Computed values

At the LAK on r2SCAN geometries level, a Ga atom (bonded to 4 O; 2.87 Å from the defect) at an O vacancy with one H 2.6 Å away (charge -1; as H on metal; the missing O was bonded to 3 In; the metals nearest to the vacant site are In at 1.5 Å, In at 2.0 Å, In at 2.3 Å, Ga at 3.1 Å and Zn at 3.2 Å) in amorphous indium gallium zinc oxide with an atomic ratio of In:Ga:Zn = 2:3:1 (remark: such values missed their lab check; a learned potential made the glass; metals trap two of the electrons, and in HSE06 such forms are almost never as stable as charge +1) shows a ⁷¹Ga C_Q of -15.6 MHz.
According to optB88-vdW//rev-vdW-DF2, an adlayer of CN on Al-terminated Ni2Al3(10-11) (1.21 nm² cell) (remark: not checked against measurements; the surface itself rearranges) has an average formation energy per adsorbate at a coverage of 9.1 nm⁻², relative to gas-phase CH$_4$, NH$_3$ and H$_2$ of 2.23 eV and an average formation energy per adsorbate at a coverage of 9.9 nm⁻², relative to gas-phase CH$_4$, NH$_3$ and H$_2$ of 2.29 eV.
At the r2SCAN+rVV10 level, wurtzite ZnO with Si on 4.17% of the cation sites and compensating vacancies on 4.17% of the cation sites (stress-free, one quasi-random Zn44Si2O48 cell, uniform polarization reversal through the layered hexagonal structure) (remark: this method missed its lab check; real films switch at far lower fields) shows an intrinsic coercive field for forward switching, from the steepest slope of the energy path of 18.2 MV/cm and an intrinsic coercive field from max. dE/dP along the path, backward switching of 18.1 MV/cm.
At the PBEsol ΔSCF on r2SCAN+rVV10 geometries level, an O atom (bonded to H and C, and to Ga of the surface; donating 2 H bonds to O) of intact adsorbed MeOH on (010)-oriented β-Ga$_2$O$_3$ with a hydroxylated surface (terminal OH: 5.8 × 10¹⁴ cm⁻², bridging OH: 5.8 × 10¹⁴ cm⁻²) (at a coverage of 0.73/nm²) (remark: not checked against measurements) shows an O 1s XPS chemical shift referenced to gaseous methanol (O bonded to H and C) of -0.56 eV.
According to transition-state theory on r2SCAN+rVV10, the reaction Ge-Ge + CH3OH → Ge-OCH3 + H-Ge of one molecule with one Ge-Ge bond in amorphous GeSe (at one 2.52 Å bond picked for a low transition state and for a low product, with the attacked Ge bonded to 3 Se and 1 Ge, and the leaving Ge to 2 Se and 2 Ge at angles of 96°, 102° and 140° to the bond) (remark: not checked against measurements; a learned potential made the glass; other bonds change too; a higher saddle may lie on the way; no tunnelling or back reaction) has a pre-exponential factor including the ZPE term at 25 °C (log10 of the value in s⁻¹) of 15.2, a log10 of the rate constant in s⁻¹ from the pre-reaction complex at 400 °C of 4.4, a log₁₀ of the pseudo-first-order rate constant per bond in s⁻¹, in equilibrium with gas at 1 bar and 400 °C of -4.6, a pre-exponential factor including the ZPE term at 400 °C (log10 of the value in s⁻¹) of 13.9, a log10 of the rate constant in s⁻¹ from the pre-reaction complex at 900 °C of 8.0 and a log₁₀ of the pseudo-first-order rate constant per bond in s⁻¹, in equilibrium with gas at 1 bar and 900 °C of -0.7.
According to DFT (r2SCAN), an O atom (bonded to 1 In and 3 Zn; 3.04 Å from the defect) at an O vacancy (charge +2; the missing O was bonded to 2 In and 2 Zn; nearest metals Zn at 2.3 Å, Zn at 2.4 Å, In at 2.5 Å, In at 2.6 Å and Zn at 2.9 Å) in a-InZnO (In:Zn = 1:3) (remark: such values missed their lab check; a learned potential made the glass; the sign means little, as η is near 1) has a C_Q(¹⁷O) of -2.26 MHz and an EFG asymmetry parameter η of 0.99.
According to binary-encounter-Bethe (BEB) theory on G0W0 levels//ωB97X-D3(BJ), gaseous AlH(NMe2) (name: (dimethylamido)hydridoaluminium) (remark: not checked against measurements) has an electron-impact total ionization cross section (TICS) at 50 eV of 12.2 Å², an electron-impact total ionization cross section (TICS) at 70 eV of 12.5 Å², an electron-impact total ionization cross section (TICS) at 100 eV of 11.9 Å², an electron-impact total ionization cross section (TICS) at 200 eV of 9.09 Å², an electron-impact total ionization cross section (TICS) at 500 eV of 5.20 Å² and an electron-impact total ionization cross section (TICS) at 1000 eV of 3.12 Å².
According to DFT (r2SCAN), AlSb (F-43m) with Be on 1.56% of the Al sites (2.7×10²⁰ cm⁻³) (periodic array of neutral dopants, at the undoped r2SCAN+rVV10 lattice, no spin-orbit coupling) (remark: not checked against measurements) has a scattering potential of the dopant for valence band holes (product of cell volume and r.m.s. matrix element, wave vector change 0.44 Å⁻¹, 0.16 eV from the band edge) of 36 eV Å³.
At the ωB97M-V/SMD//B3LYP-D4 level, the wet-etch step in which aqueous Cl⁻ breaks the Ti-N bond of Ti(OH)$_3$-NHTi(OH)$_3$ (a surface cluster model of surface-oxidized titanium nitride) (plus 3 explicit H2O, etchant conc. 1 M, route beginning with attachment of the incoming group to the metal) (remark: this method missed its lab check; includes the metal's uptake of water; the metal may hold too few waters; forms with a further bridge, which can be much lower, were left out) shows an electronic energy ΔE of the prereaction complex referenced to the free reactants of -114.0 kJ mol⁻¹, an electronic energy of the first saddle point (Ti–Cl bond formation) measured from the separated reactants of -75.4 kJ mol⁻¹, an electronic energy, with respect to the isolated reactants, of the intermediate with the bond unbroken and a new group other than H2O bound to the metal centre of -100.7 kJ mol⁻¹, a relative electronic energy of TS2 (Ti-N scission, separated reactants as zero) of -62.0 kJ mol⁻¹ and a product complex (PC) electronic energy relative to infinitely separated reactants of -146.1 kJ mol⁻¹.
According to optB88-vdW//rev-vdW-DF2, the reaction MoCpN* + H* → MoN* + CpH* on Mo/N-terminated β-Mo2N(001) (remark: the same calculation in rev-vdW-DF2 missed its lab check; only an estimate, as no saddle converged) has a reaction barrier referenced to the separately adsorbed reactants of 2.53 eV.
At the hybrid DFT (HSE06) level, an Al atom (bonded to 1 H at 1.60 Å and 3 O at 1.72 to 1.80 Å; bonded to the added H; 4.3 Å into the amorphous Al2O3 from the interface at the Ga face (0001) of Al0.25Ga0.75N) at interstitial H (charge -1; 3.4 Å into the amorphous Al2O3 from the interface at the Ga face (0001) of Al0.25Ga0.75N) in a stack of (0001) Al$_{0.25}$Ga$_{0.75}$N capped with Al$_2$O$_3$ (remark: one small model of the interface; the glass has partly ordered) shows a ground-state Al partial charge from intrinsic atomic orbitals of 1.30 e.
According to HSE06 on r2SCAN geometries, an O atom (of a hydroxyl; neighbours Zn at 1.98 Å (which has 4 O), Ga at 2.03 Å (5 O); H at 0.968 Å; 0.97 Å from the defect) at interstitial H (charge +1; as a hydroxyl; nearest metals Zn at 2.3 Å, Ga at 2.4 Å, Zn at 2.8 Å, Ga at 3.0 Å and Ga at 3.1 Å) in amorphous Ga-Zn oxide (Ga:Zn = 2:1) (remark: such values missed their lab check; a learned potential made the glass) has a C_Q(¹⁷O) of -6.04 MHz and an EFG asymmetry parameter η of 0.43.